Calculated properties

| Compound | System | Functional | Remark | ¹⁷O quadrupolar coupling constant C_Q [MHz] |
|---|---|---|---|---|
| amorphous InGaZnO₄ quenched at 270 K/ps | O atom (bonded to 2 In, 1 Ga and 1 Zn; 2.46 Å from the defect) at an O vacancy holding one H (charge -1; as H on metal; the missing O was bonded to 2 In and 2 Zn; nearest metals Zn at 1.7 Å, Zn at 1.9 Å, In at 2.7 Å, In at 2.7 Å and Ga at 3.2 Å) | LAK on r2SCAN geometries | such values missed their lab check; a learned potential made the glass; metals trap two of the electrons, and in HSE06 such forms are almost never as stable as charge +1; includes a lasting rearrangement of the glass | 2.48 |